formula; space group; system; method; distance from the Br atom to its nearest neighbour, In (charge +2) [Å]; displacement of the Br atom from the lattice site (charge +2) [Å]
zinc blende InSb; F-43m; point defect Br(Sb); hybrid DFT (HSE06); 2.96; 0.12